Simulation summary

HgC$_{2}$NH$_{2}$I$_{2}$ (P$\bar{1}$) / r2SCAN + SOC / energy separation of the spin-split valence bands: 0.00 meV / valence-band linear Rashba/Dresselhaus spin-splitting coefficient: 0.00 eV Å / spin splitting of the conduction band: 0.00 meV / SOC-induced spin-splitting parameter α (conduction band): 0.00 eV Å
AuSbS$_{2}$ (C2/c) / r2SCAN + SOC / energy separation of the spin-split valence bands: 0.00 meV / valence-band linear Rashba/Dresselhaus spin-splitting coefficient: 0.00 eV Å / spin splitting of the conduction band: 0.00 meV / SOC-induced spin-splitting parameter α (conduction band): 0.00 eV Å